We ran GAM on MnGaGe in P4/nmm, no. 129 and found that its atomic volume is 16.4 A^3/atom.